BaNiAtO6 in C2, at 600 K
functional: r²SCAN+U
cubic forces at classical thermal displacements percent of harmonic: 22
four phonon percent of heat carrying phonons scattering: 10
tunnelling percent of conductivity: 12

monoclinic Na3Mn2SbO6 in C2/m, T/K = 600
functional: r²SCAN+U
cubic forces at classical thermal displacements percent of harmonic: 25
four phonon percent of heat carrying phonons scattering: 15
tunnelling percent of conductivity: 18

rhombohedral In7S10 in R32, T/K = 600
functional: r²SCAN+rVV10
cubic forces at classical thermal displacements percent of harmonic: 27
four phonon percent of heat carrying phonons scattering: 27
tunnelling percent of conductivity: 33

TiRuIrGa in F-43m, at 300 K
functional: r²SCAN
cubic forces at classical thermal displacements percent of harmonic: 11
four phonon percent of heat carrying phonons scattering: 5
tunnelling percent of conductivity: 0.00

BaHBr in P4/nmm, at 300 K
functional: r²SCAN+rVV10
cubic forces at classical thermal displacements percent of harmonic: 21
four phonon percent of heat carrying phonons scattering: 20
tunnelling percent of conductivity: 3

rhombohedral RbLaSe2 in R-3m, T/K = 300
functional: r²SCAN+rVV10
cubic forces at classical thermal displacements percent of harmonic: 22
four phonon percent of heat carrying phonons scattering: 11
tunnelling percent of conductivity: 2

α-cobalt metavanadate, T/K = 300
functional: r²SCAN+U
cubic forces at classical thermal displacements percent of harmonic: 15
four phonon percent of heat carrying phonons scattering: 9
tunnelling percent of conductivity: 10

monoclinic LiSr2Fe2N3 in C2/c, T/K = 600
functional: r²SCAN
cubic forces at classical thermal displacements percent of harmonic: 27
four phonon percent of heat carrying phonons scattering: 9
tunnelling percent of conductivity: 12

triclinic magnesium hexafluoroantimonate in P-1, T/K = 300
functional: r²SCAN+rVV10
cubic forces at classical thermal displacements percent of harmonic: 17
four phonon percent of heat carrying phonons scattering: 18
tunnelling percent of conductivity: 17

orthorhombic magnesium indium oxide in Imma, T/K = 600
functional: r²SCAN
cubic forces at classical thermal displacements percent of harmonic: 26
four phonon percent of heat carrying phonons scattering: 7
tunnelling percent of conductivity: 5

InTa7O19 in P-6c2, at 300 K
functional: r²SCAN
cubic forces at classical thermal displacements percent of harmonic: 12
four phonon percent of heat carrying phonons scattering: 15
tunnelling percent of conductivity: 56

monoclinic Nb3O7F in Cm, T/K = 300
functional: r²SCAN
cubic forces at classical thermal displacements percent of harmonic: 14
four phonon percent of heat carrying phonons scattering: 10
tunnelling percent of conductivity: 8

tetragonal Mg30NiFeO32 in P4/mmm, T/K = 300
functional: r²SCAN+U
cubic forces at classical thermal displacements percent of harmonic: 12
four phonon percent of heat carrying phonons scattering: 3

orthorhombic FrNiAlF6 in Imma, T/K = 300
functional: r²SCAN+U
cubic forces at classical thermal displacements percent of harmonic: 19
four phonon percent of heat carrying phonons scattering: 14
tunnelling percent of conductivity: 17

tetragonal Cu2InAlS4 in I-42m, T/K = 600
functional: r²SCAN
cubic forces at classical thermal displacements percent of harmonic: 29
four phonon percent of heat carrying phonons scattering: 26
tunnelling percent of conductivity: 6

monoclinic ferric arsenate in P2_1/c, T/K = 300
functional: r²SCAN+U
cubic forces at classical thermal displacements percent of harmonic: 15
four phonon percent of heat carrying phonons scattering: 16
tunnelling percent of conductivity: 11